Simulation summary

Formula & Space group & Method & Mean ε2 of the transitions between bands from 800 to 2500 nm & Mean absorption of a small sphere in water from 700 to 1350 nm [μm² per μm³] & Mean absorption of a small sphere in water from 400 to 700 nm [μm² per μm³] \\
\hline
Te8 V5 & C2/m & r²SCAN+rVV10 & 12.8 & 4.5 & 11.2 \\
Ca2 Pr1 Rh1 & Pnma & r2SCAN & 33.2 & 6.3 & 21.7 \\
Co3 Ga2 Ta1 & P-3m1 & r2SCAN & 21.5 & 3.19 & 8.2 \\
A15 Ti$_3$Ir & - & r2SCAN & 51.2 & 4.0 & 15.2 \\